Calculated properties

| Formula | Space group | System | Functional | Remark | Result |
|---|---|---|---|---|---|
| orthorhombic CaCu₂GaGe | Imm2 | neutral antisite Cu on the Ge sublattice, 25-atom cell | DFT-HSE06 | - | density of states within about 0.4 eV of the Fermi level 0.333 states/eV per atom |
| Co5PdCu2O2 | I4/mmm | - | SevenNet-0 (machine-learned potential) | doubtful: it relaxed to a cell whose proportions differ from the given one's by over 8% | transverse speed of sound in a polycrystal 4.020 km/s; elastic Debye temperature 627.9 K |